formula	symmetry	case	functional	remark	bulk modulus K [GPa]	observed
Fe₂N₃	P3̄m1	-	PET-OMat-S (machine-learned potential)	-	292	-
Sr₅OSe₄	I4/mmm	-	MACE-MPA-0 (machine-learned potential)	-	47	-
chalcopyrite MgSiAs₂	-	-	DFT (PBEsol)	-	63	-
TiNbSi4	Amm2	-	MACE-MPA-0 (machine-learned potential)	-	159	-
Ta5NbN6	Pmm2	-	PET-OMAD-S (machine-learned potential)	-	312	-
GaAs	P63mc	on the lattice of InAs	GFN1-xTB (tight binding)	-	26	unstrained GaAs (cubic, F-43m): bulk modulus 75 GPa
HfIn₂SiO₇	Cm	-	SevenNet-l3i5 (machine-learned potential)	-	112	-
W2NbC3	Immm	-	PET-OMAD-S (machine-learned potential)	-	331	-
Sc₂AlN₃	P3̄m1	-	r2SCAN meta-GGA	-	228	-
rhombohedral perovskite CsGeBr₃	-	-	PBEsol+D3	doubtful: this method may have relaxed the cell to another structure than the given one	32	-
bcc Fe	-	-	DFT-LDA	-	256	bulk modulus 160 GPa (approximate)
TaScNO	P6̄m2	-	MACE-MPA-0 (machine-learned potential)	-	264	-